[r2SCAN+D3(BJ)-ATM] RhAsSe (P213): calculated lowest direct bandgap = 1.575 eV
[HSE06] SnScO2 (R-3m), at the lattice parameters of InSnO2: D(E) averaged from about 0.2 eV below to about 0.2 eV above E_F = 0.111 states/eV per atom
[HSE06] Zn3Ca2 (Immm): D(E) averaged from about 0.2 eV below to about 0.2 eV above E_F = 0.454 states/eV per atom
[r2SCAN] Al2InP2Sb (I-4m2) (remark: without LO-TO splitting): highest-frequency Γ mode without LO–TO splitting = 404 cm-1